Simulation summary

HSE06 gives monoclinic Ag16Mg8Ga7SbF56 [C2/m] a calculated band gap with spin-orbit coupling of 3.49 eV. HSE06 predicts that trigonal Ba24Pt3Ti20SnO72 [P3m1] has a calculated band gap with spin-orbit coupling of 3.37 eV. HSE06 (with r2SCAN's spin-orbit coupling added) predicts that tetragonal Sr4BiAsO [I4mm] (gap: HSE06, wavelength: 589, thickness: 500) has a calculated band gap with spin-orbit coupling of 1.27 eV and a calculated excess of the least direct gap over the band gap with spin-orbit coupling of 0.05 eV. HSE06 gives monoclinic Sr5CaNb36O96 [C2] a calculated band gap with spin-orbit coupling of 3.40 eV.